Compound, Space group, System, Functional, Remark, sum of C atomic spin populations [electrons], sum of O atomic spin populations [electrons], sum of Sc atomic spin populations [electrons], sum of Si atomic spin populations [electrons]
4H-SiC, P63mc, "Sc on Si's site next to interstitial O, 4H polytype, charge +1, spin 1, on the quasi-cubic site of Si, about C1 symmetry", PBEsol on HSE06 geometries, the ground state is unsure, 1.59, 0.09, 0.17, 0.15